Simulation summary

r2SCAN-D4//PBE0-D3(BJ) run on gas-phase reaction AsCl → As + Cl finished: bond dissociation enthalpy (BDE) at 298 K = 320.6 kJ/mol
transition-state theory with Eckart tunneling on PW6B95-D3(BJ)//ωB97X-D3(BJ) run on the gas-phase oxidative addition Co(CO)2(NO) + NH3 → CoH(NH2)(CO)2(NO) (remark: the same calculation in ωB97M-V missed its lab check on rates; spin-contaminated; may be far slower at low pressure) finished: log10 of the bimolecular rate constant in cm³/(molecule·s) at 100 °C (high-pressure limit) = -34.2, log10 of the bimolecular rate constant in cm³/(molecule·s) at 200 °C (high-pressure limit) = -29.7, log10 of the bimolecular rate constant in cm³/(molecule·s) at 300 °C (high-pressure limit) = -26.8, log10 of the bimolecular rate constant in cm³/(molecule·s) at 400 °C (high-pressure limit) = -24.7
r2SCAN ΔSCF on r2SCAN+rVV10 geometries run on amorphous SiO2 with 4.1 OH per nm², C atom (in C12H31MoN4; bonded to N and 3 C; one of 2 alike) of reacted Mo(NtBu)2(NMe2)2 (turned into C12H31MoN4 (with H from the slab, on O)), coverage 0.34 per nm² (remark: its lab check passed, but had no case like this; one small patch, and a learned potential made the glass; the surface is metastable, as it has a lower form; other products may be lower) finished: binding energy Eb of the carbon 1s level with respect to the vacuum level of the surface without adsorbates (calibrated to one measured line) = 291.01 eV
r2SCAN-D4//ωB97X-D3(BJ) run on gas-phase electron-impact dissociative ionization GeH₃(OH) + e⁻ → OH⁺ + GeH₃ + 2e⁻ (remark: not checked against measurements) finished: thermodynamic threshold (T = 0 K) = 17.06 eV
DD-r2SCAN run on ZB GaAs, interstitial O, minimum-energy configuration at every charge state finished: ε(0/2-) − Ev = 1.19 eV, d(ET − EV)/dp, 0/-2 level = -17 meV/GPa, pressure coefficient of the energy separation from the (0/-2) level up to the CBM = 130 meV/GPa
DD-r2SCAN run on wurtzite AlN (P63mc), Zn on Al's site, net spin 2 μB at charge +1 and 1 μB at charge 0 (remark: such barriers missed their lab check, and real ones can be far lower) finished: ΔEb for hole capture, q = 0 (classical, from potential energy curves along the configuration coordinate) = 0.00 eV, hole capture barrier from Marcus theory (initial charge state 0) = 0.00 eV
r2SCAN run on 4H-SiC (P6₃mc), Pt atom occupying a Si lattice site, h configuration on the Si sublattice, M(q = 0) = 2 μ_B, M(q = -1) = 3 μ_B (remark: the spin is unsure; such barriers missed their lab check, and real ones can be far lower) finished: electron capture barrier Eb (classical, CCD, initial charge state q = 0) = 0.71 eV, Eb (Marcus), electron capture, q = 0 = 0.84 eV, hole capture barrier from Marcus theory (initial charge state -1) = 1.16 eV
LAK on r2SCAN geometries run on amorphous Ga-Zn mixed oxide with a molar Ga-to-Zn ratio of 1:2, O atom (bonded to 4 Zn; 3.08 Å from the defect) at an O vacancy holding two H (charge +2; as one H on metal and a hydroxyl; the missing O was bonded to 1 Ga and 3 Zn; nearest metals Ga at 1.9 Å, Zn at 1.9 Å, Zn at 2.1 Å, Zn at 2.8 Å and Zn at 3.3 Å) (remark: such values missed their lab check; a learned potential made the glass) finished: C_Q(¹⁷O) = 2.15 MHz
BEEF-vdW on rescaled rev-vdW-DF2 geometries run on PtSi(011) slab with one Al atom substituted at the Pt site 1.0 Å below its Si-terminated surface, c > a > b cell setting, Al does not stay on the site when relaxed (remark: the same calculation in rev-vdW-DF2 missed its lab check on pure metals) finished: Al_Pt defect formation energy with chemical potentials from solid Al and solid Pt = 1.34 eV, segregation energy E_seg with respect to the same type of site at a depth of 4.0 Å (negative if this site is favoured) = -0.41 eV
rev-vdW-DF2 run on NO* on Mo(321) (remark: this method missed its lab check on binding energies; some starts fell apart, so it may be short-lived) finished: free energy of adsorption with harmonic vibrational contributions at 200 °C and 10 Pa = -2.38 eV, free energy of adsorption with harmonic vibrational contributions at 300 °C and 10 Pa = -2.13 eV, free energy of adsorption with harmonic vibrational contributions at 400 °C and 10 Pa = -1.87 eV
RPBE ΔSCF on r2SCAN+rVV10 geometries run on pristine Ta(110), O atom (in C8H10O2Ru; bonded to C, and to 3 Ta of the surface; one of 2 alike) of the adsorbed product of the step Ru(dmbd)(CO)3 → Ru(dmbd)(CO)2* + CO* (dmbd = 2,3-dimethylbutadiene), 0.81 nm⁻² coverage (remark: its lab check passed, but had no case like this; the product may have lower forms) finished: Fermi-referenced O 1s XPS binding energy calibrated to a single measured peak = 532.16 eV
optB88-vdW//rev-vdW-DF2 run on CH3O adsorbed on Ir(111) precovered with 13.6 F per nm², 1.03 nm² cell (remark: the same calculation in rev-vdW-DF2 missed its lab check on clean surfaces) finished: energy of formation from CH₄(g), H₂O(g) and H₂(g) = 0.69 eV, ΔΔE_ads vs. clean surface (positive = weaker binding) = -0.38 eV